Simulation summary

When the reaction C6H5S* + H2 → PhSH + H* at a full inhibitor layer of benzenethiol (bound by PhSH + NH2* → C6H5S* + NH3; 3.4 per nm²) on amorphous Si3N4 surface with 4.3 NH2 nm⁻² and 4.3 NH nm⁻² (lateral cell area 1.16 nm², under 10 Pa of gas) is calculated with transition-state theory on ωB97M-V//r²SCAN+rVV10 (remark: r2SCAN+rVV10 missed its lab check on layers' densities and losses; its edge-sharing tetrahedra may be unusually reactive; one patch of a glass that a learned potential made; the slab has a lower form), the Arrhenius activation energy of the reaction from the adsorbed state at 250 °C is 2.45 eV, the log10[k(250 °C)/s⁻¹] for the adsorbed precursor state reacting is -13.1, the log10(k_rev/s⁻¹) at 250 °C is -7.9, the Arrhenius activation energy for desorption of the gaseous product at 250 °C is 0.78 eV, the decadic logarithm of the rate constant for release of the gaseous product from the surface in s⁻¹ at 250 °C is 9.3 and the log10 γ (γ = reaction probability per collision) at 250 °C is -25.8.
We ran HSE on oxygen vacancy near the a-La2O3/a-SiO2 interface (1.8 Å into the amorphous La2O3 from interface 1, total charge +1, reaction: H in the O vacancy → the vacancy + H on a nearby anion) (remark: one path at one site in one model; not checked against measurements) and found that its E_TS − E_IS is 2.49 eV, its reverse barrier is 0.42 eV and its reaction energy is 2.07 eV.
We ran r²SCAN on an O atom (bonded to 2 Ga and 1 Zn; 2.47 Å from the defect) at interstitial H (charge +1; as a hydroxyl; nearest metals Ga at 2.3 Å, Zn at 2.6 Å, In at 2.6 Å, Zn at 3.1 Å and Zn at 3.4 Å) in low-density amorphous InGaZnO4 (5.24 g/cm³) (remark: such values missed their lab check; a learned potential made the glass) and found that its ¹⁷O quadrupole coupling constant (C_Q) is 4.07 MHz and its η (EFG) is 0.40.
When the reaction N (adatom) + Ge (top layer) → N (top layer) + Ge (adatom) (incorporation of an adatom) on clean Ge(001) 2×1 (2.56 nm² supercell) is calculated with RPBE//r²SCAN+rVV10 (remark: not checked against measurements; includes a rearrangement of the surface), the energy change on incorporation (negative if favorable) is -0.16 eV.
We ran GGA-PBEsol on perovskite-type SrTiO3 in which zirconium replaces 1 of the titanium atoms in 4 formula units ((110) layer strained to match SrRuO3 in plane, space group P1, pseudocubic setting with a ≤ b) (remark: not checked against measurements; for one orientation of the dopants; the cell is polar, so this may be a frozen ferroelectric's response; omits the quantum motion that keeps real SrTiO3 non-polar; includes local shifts around the defects) and found that its polarization P from ionic displacements and formal charges is 13.6 μC/cm2.
We ran ωB97M-V/SMD//B3LYP-D4 with 12 explicit outer waters on the aqueous-phase deprotonation step [TaF(OH)4(H2O)] → [TaF(OH)5]⁻ + H⁺ (remark: this method missed its lab check; the method's mean absolute error on like measurements is 1.6 log units) and found that its acidity constant pK_a at 25 °C is 6.6 and its standard free energy of reaction (ΔG°_r, 25 °C) is 37.8 kJ/mol.
We ran r²SCAN + Boltzmann transport with a constant relaxation time on SrAl2H2 (space group P-3m1) (r2SCAN structure) (remark: this method missed its lab check on Hall coefficients for a constant mean free path; the mean Hall coefficient's sign depends on the scattering that is assumed) and found that its ordinary R_H (B ∥ a, B → 0, 295 K) is -56.1 ×10⁻¹⁰ m³/C, its ordinary part of the weak-field Hall coefficient at 295 K for H//c (R_H < 0 if electron-like) is 126 ×10⁻¹⁰ m³/C and its 295 K ordinary Hall coeff. (low field, avg. over directions, − for electrons, + for holes) is 4.74 ×10⁻¹⁰ m³/C.
When interstitial C near the interface of SiO2 on the polar faces of 4H-SiC (0.9 Å into the amorphous SiO2 from interface 2, the C face, (000-1), of 4H-SiC against SiO2, bonded to 2 O + 1 Si at charge +1, bonded to 2 O + 2 Si at charge -2, Fermi level at the VBM of 4H-SiC, against graphite) is calculated with HSE (remark: one site in one model; includes a wider rearrangement of the stack; not checked against measurements), the ΔE_f, charge state 0 is 2.22 eV.
When As on Si's site next to interstitial C in 4H-SiC (space group P63mc) (4H polytype, charge 0, spin 1/2, on the hexagonal site of Si, about Cs symmetry, nucleus: C with 1 C at 1.40 Å, 1 As at 1.77 Å and 3 Si at 1.98 to 2.22 Å, part of the defect and with the most spin) is calculated with r²SCAN on HSE06 geometries, the atomic spin population (Voronoi partitioning) is 0.489 electrons.
When the gas-phase ligand exchange Cu(Me-amd) + Si2H6 → CuH + CH3NC(CH3)N(CH3)SiH2SiH3 (Me-amd: N,N'-dimethylacetamidinate) is calculated with ωB97M-V//ωB97X-D3(BJ) (remark: not checked against measurements; the saddle lies below the separated products), the singlet TS enthalpy relative to isolated reactants (T = 298 K) is -66.5 kJ/mol.
When a free-standing 1.24 nm thick (111) film of NiSi2 (space group Fm-3m) (12 atomic layers, both faces Si-terminated and cut 0.78 Å above the next Ni layer, with 8 O atoms/nm² adsorbed in an ordered layer on the top face, 300 K, current along [10-1]) is calculated with RPBE on rescaled r²SCAN geometries (remark: not checked against measurements), the ballistic conductance per unit width at E − E_F = -0.2 eV is 4.99 G₀/nm, the ballistic conductance per unit width at E − E_F = -0.1 eV is 6.35 G₀/nm, the ballistic conductance per unit width at E − E_F = +0.1 eV is 7.62 G₀/nm and the ballistic conductance per unit width at E − E_F = +0.2 eV is 7.29 G₀/nm.
When one NO molecule on free-standing monolayer h-BN with a triangular nine-atom hole (six B and three N) whose 9 rim atoms each carry one H (in its physisorption well on the way out) is calculated with r²SCAN+rVV10, the center-of-mass distance from the midplane of the sheet is 1.46 Å, the lateral distance of the center of mass from the defect center is 1.48 Å, the angle between the line from the molecule's N to its O and the normal that points away from the sheet is 45 degrees, the q_Bader(molecule) is -0.05 e, the shortest distance from the molecule's N to the sheet's N is 2.79 Å and the smallest separation between nitrogen in the molecule and hydrogen in the sheet is 2.54 Å.